First-principles data

bare cubic TaN(100), distorted versus amorphous Si3N4 with 4.3 NH2 and 4.3 NH per nm², initial uptake of MoF6 with no inhibitor, precursor pressure at the surface 10 Pa by transition-state theory on optB88-vdW//r2SCAN+rVV10 (no better than guessing on published processes) (remark: r2SCAN+rVV10 missed its lab check on sticking probabilities; first steps on ideal surfaces, not a film's selectivity; one patch of a glass that a learned potential made; the slab has a lower form; this approach missed its lab check on selectivity; uptake on TaN(100) may be too high) → log10 of the uptake rate ratio, TaN(100) versus Si3N4, 250 °C 0.5, log10 of the uptake rate ratio, TaN(100) versus Si3N4, 400 °C 1.8